DFT results

Formula & Case & Theory & Remark & Result \\
\hline
a-SiO$_{2}$ terminated by OH at an areal density of 4.1 nm⁻² & band of the O-H stretch of hydrogen-bonded OH bonded to Si (the lower in wavenumber of 2 such; one mode per cell) at the reacting site before the step O-H* + O-Hf(OH)3* → (O)2Hf(OH)2* + H2O (earlier: HfCl4 binds at O-H and loses Cl as HCl, then H2O replaces the grafted group's Cl with OH, releasing HCl (three times)), cell covering 1.5 square nanometres & GGA-PBEsol & not checked against measurements; one small patch, and a learned potential made the glass; rough, from few k-points & infrared intensity (per cell, summed over both in-plane directions) 1800 km/mol \\
hydroxylated (0001) surface of α-Al$_{2}$O$_{3}$ at a bridging OH coverage of 15.3 nm⁻² & band of the Al-O stretch of OH bonded to two Al (one mode per cell) at the reacting site after the step O-H* + SiMe3Cl → O-SiMe3* + HCl, cell covering 1.4 square nanometres & rev-vdW-DF2 & not checked against measurements; the product may have lower forms; less sure, as it couples to atoms that were held & infrared intensity (per cell, field normal to the surface) 3.1 km/mol \\
clean 2×1-reconstructed Si(001) surface & band of the Si-C stretch of CH3 bonded to Si (one mode per cell) at the reacting site after the step SiH3CH3(g) → SiH2CH3* + H* (at the two atoms of one dimer (bare Si and bare Ge)), cell covering 2.4 square nanometres & r²SCAN+rVV10 & not checked against measurements; the product may have lower forms & infrared intensity (per cell, field normal to the surface) 12 km/mol \\
β-Si$_{3}$N$_{4}$(0001) covered with NH$_{2}$ (6.0 nm⁻²) and NH (6.0 nm⁻²) & band of the N-H stretch of hydrogen-bonded NH2 bonded to Hf and Si (one mode per cell) at the reacting site after the step N-H* + HfI4 → N-HfI3* + HI, cell covering 1.5 square nanometres & GGA-PBEsol & not checked against measurements; the product may have lower forms & infrared intensity (per cell, field normal to the surface) 26 km/mol \\